Computed values

Mn3Pt12Si (P4/mmm) by DFT-r2SCAN -> spontaneous magnetization 0.69 T, spin polarization at the Fermi level 14 %
NaYbP2S6 (P-1) by DFT-r2SCAN -> spontaneous magnetization 0.051 T, spin polarization at the Fermi level -77 %
intermetallic Y3ScMg6 (P2_1/m) by DFT-r2SCAN -> spontaneous magnetization 0.021 T, spin polarization at the Fermi level 8 %
La2Ni3PtGe4 (lanthanum nickel platinum germanide) (P-4m2) by DFT-r2SCAN -> spontaneous magnetization 0.059 T, spin polarization at the Fermi level -12 %